Simulation summary

[r²SCAN+rVV10] C2H4 on clean Rh(111), 1.01 intact molecules per nm²: d_min(C_ads-Rh_surf) = 2.14 Å, largest C-C bond length change upon adsorption = 0.087 Å, largest adsorption-induced change in C-H bond length = 0.004 Å
[a collision-limit estimate on r²SCAN-D4//PBE0-D3(BJ)] gas-phase reaction Ti(MeCp)Et3 → Ti(MeCp)Et2 + Et (remark: not checked against measurements): log10(k∞,max/s⁻¹) at 200 °C = -3.6, log10(k∞,max/s⁻¹) at 300 °C = 0.4, log10(k∞,max/s⁻¹) at 400 °C = 3.2